1. ZrSSe(Se-Zr-S)/SnSe2 in AbC BcA stacking, ZrSSe on top and its atoms listed from the bottom, bottom-up stacking notation, uppercase anions, strained into a commensurate 1×1 cell: rev-vdW-DF2 (remark: not checked against measurements; sensitive to the choice of valence shells) bilayer energy minus that of the AbC AbC stacking sequence 20.74 meV per unit cell, vdW gap d_vdW (atomic plane to atomic plane) 3.084 Å
2. AbC BcA stacking configuration of the parallel MgCl2-on-PtSe2 bilayer, bottom-up stacking notation, uppercase anions, strained into a commensurate 1×1 cell: HSE06-D3(BJ) on r2SCAN+rVV10 geometries (remark: not checked against measurements; sensitive to the layer spacing, which this method didn't relax) bilayer energy minus that of the AbC AbC stacking sequence -0.19 meV per unit cell